formula; symmetry; system; theory; remark; surface energy [J m⁻²]
C1b NiMnSb; -; (1 1 0) slab, 10.4-Å-thick slab; PBEsol; doubtful: it includes the strain energy of another functional's geometry; 1.43
Hf1 V3; Cmmm; (0 1 0) slab, 9.2-Å-thick slab; PBE; -; 1.67